Calculated properties

Task: estimate the rev-vdW-DF2 result for SiCl$_4$ on Si-terminated tetragonal WSi$_2$(112) with 6.4 preadsorbed Br atoms per nm² (simulation cell of 1.24 nm² in the surface plane) (remark: the surface itself rearranges; the layer rearranges into a lower form than its reference; the layer has a lower arrangement that the search missed).
Answer: longest Cl-Si bond length in the adsorbate 2.04 Å

Q: What does HSE06 ΔSCF on r²SCAN+rVV10 geometries give for a surface O atom (bonded to H and 2 La, and to Hf of the adsorbate; level with the adsorbate-free surface's top heavy atom) beside the adsorbed product of the step O-Hf(NMe2)3* + H2O → O-Hf(NMe2)2(OH)* + HNMe2 (earlier: Hf(NMe2)4 binds at O-H and loses NMe2 as HNMe2) on hydroxylated hexagonal La2O3(0001), with 10.0 OH per nm² (coverage 0.83 per nm²) (remark: its lab check passed, but had no case like this; one of several forms of this termination; the surface is metastable, as it has a lower form; the substrate's O line converged slowly; the product may have lower forms; a little less sure, as it converged slowly)?
A: The O 1s binding energy shift relative to the substrate peak is 2.79 eV.

Task: estimate the transition-state theory on rev-vdW-DF2//r²SCAN+rVV10 result for the reaction S-H* + SiH3(NiPr2) → S-SiH3* + HNiPr2 (first ligand exchange) on Ge(100)-(2×1), with one SH and one H on each dimer, and every SH on the same side of the row (1.28 nm² cell) (remark: r2SCAN+rVV10 missed its lab check on barriers).
Answer: base-10 logarithm of the rate constant (s⁻¹) at 100 °C, with the adsorbed state as the initial state 8.6, base-10 logarithm of the rate constant (s⁻¹) at 200 °C, with the adsorbed state as the initial state 9.3, base-10 logarithm of the rate constant (s⁻¹) at 300 °C, with the adsorbed state as the initial state 9.8 and base-10 logarithm of the rate constant (s⁻¹) at 400 °C, with the adsorbed state as the initial state 10.1

Task: estimate the r²SCAN molecular dynamics result for the recoil ejection of TiCl3 from the surface of surface obtained by adding 16.8 Cl atoms per nm² to the bare (100) face of TiN (TiCl$_3$ launched as a whole along the outward normal, its Ti having 3 bonds to surface Cl and lying 1.69 Å below the outermost atom, 0.71 nm² surface cell, T = 0 K) (remark: not checked against measurements).
Answer: estimated kinetic energy of outward center-of-mass motion of escaped TiCl$_3$ for a recoil of 4.29 eV 1.69 eV

Task: estimate the HSE06 on r²SCAN+rVV10 geometries result for magnesium- and tungsten-codoped Hf$_{0.5}$Zr$_{0.5}$O$_2$, space group Pbcn (No. 60), cation-site fractions 6.25% Mg and 6.25% W (0 GPa, Hf$_{14}$Zr$_{14}$Mg$_2$W$_2$O$_{64}$ quasirandom supercell, single configuration) (remark: not checked against measurements).
Answer: theoretical electronic band gap (counting any defect levels) 4.33 eV

Q: What does PBE0-D3(BJ) on r²SCAN+rVV10 geometries give for the reaction P-O + H2S → P-SH + H-O of one molecule with one P-O bond in BPSG (Si$_{28}$B$_6$P$_4$O$_{75}$ model, Si:B:P = 14:3:2) (for cleavage of one typical 1.59 Å bond between the P under attack (bound to 4 O) and the departing O (bound to 1 P and 1 Si, bond angle 129°)) (remark: the same calculation in r2SCAN+rVV10 missed its lab check on reaction energies; the glass is a bond-switching model)?
A: The ΔE$_{rxn}$ (vs. free molecule + empty glass, negative = favourable) is 0.61 eV.

Q: What does binary-encounter-Bethe (BEB) theory on G0W0 levels//ωB97X-D3(BJ) give for gaseous CoCp(NMe3) (name: (cyclopentadienyl)(trimethylamine)cobalt) (remark: not checked against measurements)?
A: The total cross section for ionization by electron impact at 50 eV is 28.1 Å², the total cross section for ionization by electron impact at 70 eV is 29.9 Å², the total cross section for ionization by electron impact at 100 eV is 29.4 Å², the total cross section for ionization by electron impact at 200 eV is 24.2 Å², the total cross section for ionization by electron impact at 500 eV is 14.8 Å² and the total cross section for ionization by electron impact at 1000 eV is 9.12 Å².

Task: estimate the r²SCAN+rVV10 on rev-vdW-DF2 geometries result for an ordered monolayer of the alcohol C10H5F17O (R-OH → RO* + H*, R = 1H,1H,2H,2H-perfluorodecyl, H* on a surface anion) on clean MgO(100) surface (grafting density 3.79 molecules/nm², 2 per simulation cell) (remark: this kind of calculation missed its lab check; such changes were mostly too negative; protons moved, so the layer isn't quite the equation's product).
Answer: coating-induced vacuum level shift without band bending 1.26 eV

Task: estimate the RPBE//rev-vdW-DF2 result for Rh(acac)(CO)$_2$* → Rh(CH$_3$C(O)CHC(CH$_2$)O)(CO)$_2$* + H* on Rh(211) with an Al precoverage of 5.6 per nm² (1.78 nm² cell, acac: acetylacetonate).
Answer: E$_{TS}$ − E(gas-phase reactant) -1.56 eV

Q: What does HSE06 on r²SCAN geometries give for an O atom (bonded to 1 In and 2 Ga; 2.96 Å from the defect) at an O vacancy holding one H (charge -1; as H on metal; the missing O was bonded to 1 In and 2 Ga; nearest metals Ga at 1.9 Å, Ga at 1.9 Å, Zn at 3.0 Å, Ga at 3.1 Å and Ga at 3.2 Å) in amorphous In-Ga-Zn oxide (In:Ga:Zn = 1:2:1) (remark: such values missed their lab check; a learned potential made the glass; it may ionize in a larger cell; metals trap two of the electrons, and in HSE06 such forms are almost never as stable as charge +1; includes a lasting rearrangement of the glass)?
A: The C_Q (e²qQ/h) of ¹⁷O is 6.30 MHz.

Q: What does rev-vdW-DF2 give for an ordered monolayer of the carboxylic acid C13H23F3O2 (R-COOH → RCOO* + ½ H2, R = 12,12,12-trifluorododecyl) on (111) face of bare silver (grafting density 3.47 molecules/nm², 1 per simulation cell)?
A: The number of gauche dihedrals in the tail chains is 0 per cell, the avg. no. of bonds to substrate is 3 per molecule and the mean bond length between adsorbate O and surface Ag is 2.38 Å.

Task: estimate the DFT (r2SCAN) result for interstitial H in amorphous In-Ga-Sn-Zn oxide (In:Ga:Sn:Zn = 2:1:1:2) (mean for O sites in Sn1Zn2 coordination) (remark: a learned potential made the glass; not checked against measurements).
Answer: energy relative to the average O site, charge +1 -0.28 eV

Task: estimate the LAK on r²SCAN geometries result for an O atom (bonded to 1 In and 2 Zn; 3.62 Å from the defect) at an O vacancy holding one H (charge -1; as H on metal; the missing O was bonded to 4 Zn; nearest metals Zn at 1.7 Å, Zn at 1.8 Å, Zn at 1.9 Å, Zn at 2.1 Å and Zn at 3.2 Å) in amorphous In-Zn oxide (In:Zn = 1:5) (remark: such values missed their lab check; a learned potential made the glass; it may ionize in a larger cell; metals trap two of the electrons, and in HSE06 such forms are almost never as stable as charge +1).
Answer: C_Q (e²qQ/h) of ¹⁷O -3.71 MHz

Q: What does r²SCAN+rVV10 give for an isolated slab with 6 metal-atom layers built from bulk P42/nmc HfO$_2$ in the (001) orientation (H$_2$O adsorbed on both surfaces at 4 per 25 Å² each, indexed to lattice parameters 3.6, 3.6 and 5.2 Å) (remark: not checked against measurements; it may have no barrier to the lower form; only metastable)?
A: The interlayer relaxation between cation layers 1 and 2 relative to the bulk (numbered from the surface, averaged over both faces) is -0.2 %, the interlayer relaxation between cation layers 2 and 3 relative to the bulk (numbered from the surface, averaged over both faces) is -0.1 % and the interlayer relaxation between cation layers 3 and 4 relative to the bulk (numbered from the surface, averaged over both faces) is -0.1 %.

Q: What does r²SCAN+rVV10 give for polar orthorhombic (Pca21) Hf0.5Zr0.5O2 with Tm on 6.25% of the cation sites and compensating vacancies on 1.56% of the O sites (stress-free, one quasi-random Hf15Zr15Tm2O63 cell, uniform polarization reversal with the polar and spacer layers swapping roles) (remark: not checked against measurements)?
A: The energy of the switched state relative to the initial state, with the dopant sites unchanged is 15.2 meV per formula unit and the switched charge density along c divided by two (P$_s$) is 49.1 μC/cm².

Q: What does rev-vdW-DF2//r²SCAN+rVV10 give for the reaction Zn* + Hdmae(g) → Zn(dmae)* + H* (on O) (dmae = 2-dimethylaminoethoxide) at a top Zn atom (originally bonded to 3 O) on clean (10-10)-oriented slab of wurtzite ZnO (lateral cell area of 1.34 nm²) (remark: not checked against measurements)?
A: The reaction energy of the ligand's uptake is -2.26 eV.